Simulation summary

Formula & Case & Theory & Strain energy per atom [meV atom⁻¹] & Mean in-plane stress σ∥ (positive = tensile) [GPa] \\
\hline
β-Ga2O3 & (010) biaxial strain, ε∥ = +1.5%, ε⊥ = 0 & MACE-MPA-0 (machine-learned potential) & 5.245 & 4.965 \\
ζ-FeZn13 & (001) biaxial strain, ε∥ = +2%, ε⊥ = 0 & MACE-MPA-0 (machine-learned potential) & 6.142 & 3.188 \\